[SevenNet-l3i5 (machine-learned potential)] ordered Mg2Ge0.5Si0.5O4 (space group P3m1, trigonal), +1.5% (10-10) biaxial strain: volume per atom = 11.3 Å³/atom
[r2SCAN] GdP2Y (space group R-3m, rhombohedral) (remark: doubtful: it includes the strain energy of another functional's geometry): formation enthalpy = -1.84 eV/atom
[PBE+D3] TlSe (space group P63/mmc), +0.5% biaxial strain in the (0001) plane: computed energy gap = 0.00 eV [expt.: unstrained TlSe (I4/mcm): band gap 0.74 eV (298 K)]
[HSE03] Sn2PbSeTe2 (space group P-3m1): computed minimum direct band gap = 0.343 eV
[PBE+D3(BJ)] ordered GaTe0.25Se0.5S0.25 (space group P3m1, trigonal), P3m1 atomic arrangement with 0% mixed pairs: unit cell dimension a = 3.819 Å, c = 15.86 Å, theoretical density = 4.944 g/cc, average distance from each atom to its closest neighbor = 2.473 Å
[LDA] potassium tetrafluoroaluminate (space group I-4m2, tetragonal): formation enthalpy = -3.43 eV/atom
[PBE] NbO4W (space group Cmmm, orthorhombic), +3% (001) biaxial strain (remark: without LO-TO splitting): highest optical phonon frequency at Γ = 586 cm^-1
[PBE] TiTaMo2 (space group Fm-3m): elastic stiffness constant C44 = 36.19 GPa, intraband plasma frequency ω_p (isotropic average) = 7.659 eV, (ρλ)_avg over directions = 5.053 10⁻¹⁶ Ω m², Poisson's ratio (Voigt–Reuss–Hill average) = 0.395, polycrystalline P-wave velocity = 4.939 km/s, polycrystalline shear wave velocity = 2.061 km/s
[PBEsol] ordered Rb0.5Li0.5TaO3 (space group P4/mmm, tetragonal): frequency of the lowest Γ-point optical mode (negative values denote imaginary frequencies) = -206.1 cm^-1
[PBE] Ni3PdSi4 (space group Pm, monoclinic): mean distance d_avg of the 10 nearest atoms from the Pd site = 2.593 Å
[r2SCAN] Cd4SSe2Te (space group P3m1): formation enthalpy = -0.70 eV/atom
[PBE] BiCa3O7Ta (space group I4mm, tetragonal): formation enthalpy = -2.36 eV/atom